First-principles data

compound & space group & system & method & remark & result \\
\hline
gamma-InSe & - & substitutional Ni impurity at the In site (Ni$_{In}$) (site 2 of 2), 1 in every 14 substituted & r²SCAN & doubtful: the moment doesn't fit the electron count, so bands are partly filled on this k-mesh & total magnetic moment per cell 1.25 μB; highest spin magnetic moment among all atomic sites 0.959 μB \\
monoclinic K$_{6}$Fe$_{2}$O$_{5}$ & Cm & neutral K vacancy defect (Vac$_{K}$) (4-fold site), supercell of 26 atoms & TPSS & - & total magnetic moment per cell 1 μB; highest spin magnetic moment among all atomic sites 3.316 μB \\
L12 VPt$_{3}$ & - & substitutional Ge impurity at the vanadium site (Ge$_{V}$), 1 in every 8 substituted & LDA & doubtful & total magnetic moment per cell 8.816 μB \\
hexagonal MgMoN$_{2}$ & P6$_{3}$/mmc & substitutional Ca impurity at the Mo site (Ca$_{Mo}$), 1 in every 8 substituted & GAM & doubtful: the moment doesn't fit the electron count, so bands are partly filled on this k-mesh & total magnetic moment per cell 2.123 μB; highest spin magnetic moment among all atomic sites 0.454 μB \\
Cu3V2O8 & P21/c & Fe substituting for Cu (site 2 of 2), 1 in 6 & r²SCAN & not the ground state & total magnetic moment per cell 9 μB; highest spin magnetic moment among all atomic sites 3.890 μB \\
tetragonal LiBaOH & P4/nmm & neutral O vacancy defect (Vac$_{O}$), supercell of 32 atoms & LDA & doubtful & total magnetic moment per cell 0.148 μB; highest spin magnetic moment among all atomic sites 0.006 μB \\
tetragonal ordered Cd$_{0.2}$Zn$_{0.8}$O & I$\bar{4}$ & substitutional P impurity at the O site (P$_{O}$) (next to 1 Cd and 3 Zn), 1 in every 15 substituted & optPBE-vdW & - & total magnetic moment per cell 1 μB; highest spin magnetic moment among all atomic sites 0.252 μB \\
thortveitite (Sc$_{2}$Si$_{2}$O$_{7}$) & - & substitutional Mn impurity at the Si site (Mn$_{Si}$), 1 in every 6 substituted & GGA-PBEsol & - & total magnetic moment per cell 3 μB; highest spin magnetic moment among all atomic sites 2.495 μB \\
triclinic Na$_{4}$CoO$_{4}$ & P$\bar{1}$ & neutral O vacancy defect (Vac$_{O}$) (site 3 of 4), supercell of 36 atoms & r2SCAN+rVV10 & not the ground state & total magnetic moment per cell 18 μB; highest spin magnetic moment among all atomic sites 3.006 μB \\
orthorhombic YScO$_{3}$ & Imma & substitutional Ba impurity at the Y site (Ba$_{Y}$), 12.5% Ba-doped & AM05 & - & total magnetic moment per cell 0.926 μB; highest spin magnetic moment among all atomic sites 0.377 μB \\
MgMn2O4 & Fddd & Pt substituting for Mn, 1 in 8 & MS-PBEl & - & total magnetic moment per cell 3 μB; highest spin magnetic moment among all atomic sites 3.642 μB \\
triclinic Ca$_{2}$Ni$_{2}$OF$_{11}$ & P1 & middle impurity pair & r2SCAN+rVV10 & doubtful & total magnetic moment per cell 2 μB; highest spin magnetic moment among all atomic sites 0.866 μB; pair binding energy (negative = bound) -2.448 eV \\